CaCr4MnSe8 (F-43m, cubic), +0.5% uniaxial strain parallel to [111]
functional: DFT-HSE06
lowest ω_opt(Γ) (< 0 if imaginary): 83.20 1/cm

AlNbRh2 (Fm-3m, cubic)
functional: DFT (LDA)
remark: doubtful
lowest ω_opt(Γ) (< 0 if imaginary): 51.03 1/cm

Hg2MgPbS4 (Cm, monoclinic)
functional: DFT-r2SCAN
lowest ω_opt(Γ) (< 0 if imaginary): 19.30 1/cm

GeMg2O5Zn2 (R3m, rhombohedral), constrained to the Mg2CdZn2O5 lattice
functional: DFT-r2SCAN
lowest ω_opt(Γ) (< 0 if imaginary): -72.89 1/cm

AuCaRuSi2 (I-4m2, tetragonal)
functional: DFT-PBEsol
lowest ω_opt(Γ) (< 0 if imaginary): 114.2 1/cm

inverse perovskite Ca3OSn, under biaxial strain of +0.75% in the (110) plane
functional: DFT-PBEsol
lowest ω_opt(Γ) (< 0 if imaginary): 108.6 1/cm

Al3Ga2InP6 (Pmm2, orthorhombic)
functional: DFT-PBEsol
lowest ω_opt(Γ) (< 0 if imaginary): 66.44 1/cm

BiSbGeO5 (Cm), +1.6% uniaxial strain along [001]
functional: DFT-PBEsol
lowest ω_opt(Γ) (< 0 if imaginary): 41.01 1/cm
average ε_∞: 5.293
orientationally averaged refractive index in the long-wavelength limit: 2.301

Cd3SSe2TeZn (Cm, monoclinic)
functional: Stillinger-Weber (force field)
lowest ω_opt(Γ) (< 0 if imaginary): 66.40 1/cm

Al2AsIn2PSb2 (C2, monoclinic)
functional: DFT-HSE06
lowest ω_opt(Γ) (< 0 if imaginary): 63.93 1/cm

IrInO4 (I41md)
functional: DFT-PBEsol
lowest ω_opt(Γ) (< 0 if imaginary): 100.8 1/cm

KTlGeCl6 (F-43m), on the lattice of CsKGeCl6
functional: PET-OMat-S (machine-learned potential)
lowest ω_opt(Γ) (< 0 if imaginary): -33.94 1/cm

CaCu2In (P4/mmm, tetragonal)
functional: vdW-DF-cx
lowest ω_opt(Γ) (< 0 if imaginary): 17.71 1/cm

CsHO (Cmc21), -3% biaxial strain in the (001) plane
functional: DFT-PBEsol
lowest ω_opt(Γ) (< 0 if imaginary): 64.04 1/cm
average ε_∞: 3.167
orientationally averaged refractive index in the long-wavelength limit: 1.780

CrB-type CaSi, -3% uniaxial strain parallel to [100]
functional: SevenNet-0 (machine-learned potential)
lowest ω_opt(Γ) (< 0 if imaginary): 125.5 1/cm

CoTe (P6_3/mmc, hexagonal), constrained to the CrTe lattice
functional: DFT-HSE06
remark: doubtful
lowest ω_opt(Γ) (< 0 if imaginary): 45.28 1/cm

antiperovskite CNi3Zn, under biaxial strain of +1.6% in the (001) plane
functional: CHGNet 0.3.0 (machine-learned potential)
lowest ω_opt(Γ) (< 0 if imaginary): -69.78 1/cm

AlGa2N3 (I-4m2, tetragonal), -1.6% uniaxial strain parallel to [110]
functional: DFT-r2SCAN
lowest ω_opt(Γ) (< 0 if imaginary): 176.9 1/cm
κ_l,avg (300 K): 126.8 W/(m K)
κ_L perpendicular to c at 300 K: 145.9 W/(m K)
isotropic average of the lattice thermal conductivity tensor at 300 K in the absence of isotopic disorder: 139.6 W/(m K)

Al4S4BrClI2 (P1)
functional: HSE06+D3(BJ)
lowest ω_opt(Γ) (< 0 if imaginary): 39.86 1/cm

Bi4O4Se3 (Amm2, orthorhombic)
functional: DFT-PBEsol
lowest ω_opt(Γ) (< 0 if imaginary): 39.91 1/cm

Hg2Mg2S3Se (R3m, rhombohedral), under biaxial strain of -3% in the (11-20) plane
functional: MACE-MPA-0 (machine-learned potential)
lowest ω_opt(Γ) (< 0 if imaginary): 17.19 1/cm

O2Sc2Te (P-3m1, trigonal)
functional: MACE-MPA-0 (machine-learned potential)
lowest ω_opt(Γ) (< 0 if imaginary): 96.86 1/cm

Ni2TaZr3 (Fmm2, orthorhombic)
functional: EAM (force field)
lowest ω_opt(Γ) (< 0 if imaginary): 102.3 1/cm

perovskite BiInO3 (Pna2_1, orthorhombic), under biaxial strain of +1.2% in the (001) plane
functional: DFT-PBEsol
lowest ω_opt(Γ) (< 0 if imaginary): 63.17 1/cm
average ε_∞: 6.274
orientationally averaged refractive index in the long-wavelength limit: 2.505

L12 Pd3Ti, -1.5% uniaxial strain parallel to [111]
functional: CHGNet 0.3.0 (machine-learned potential)
lowest ω_opt(Γ) (< 0 if imaginary): 67.90 1/cm

CaCd2ZnS4 (R3m)
functional: HISS
lowest ω_opt(Γ) (< 0 if imaginary): 27.63 1/cm

GaKTe2 (I-42d, tetragonal)
functional: DFT-r2SCAN
lowest ω_opt(Γ) (< 0 if imaginary): 34.02 1/cm

CNRu2W2 (Imm2, orthorhombic)
functional: DFT-PBEsol
lowest ω_opt(Γ) (< 0 if imaginary): -67.19 1/cm

HgSeSn (Cmme, orthorhombic)
functional: DFT (LDA)
lowest ω_opt(Γ) (< 0 if imaginary): -29.22 1/cm

S2SeTeZn4 (C2/m, monoclinic)
functional: PET-OMat-S (machine-learned potential)
lowest ω_opt(Γ) (< 0 if imaginary): -71.18 1/cm

Ba2FO3Y (P4/nmm, tetragonal)
functional: DFT-PBEsol
lowest ω_opt(Γ) (< 0 if imaginary): -40.29 1/cm
average ε_∞: 3.777
orientationally averaged refractive index in the long-wavelength limit: 1.944
optical anisotropy Δn (n_e − n_o): -0.027

ScBiS2 (C2/c), -0.8% uniaxial strain along [010]
functional: DFT-r2SCAN
lowest ω_opt(Γ) (< 0 if imaginary): 10.68 1/cm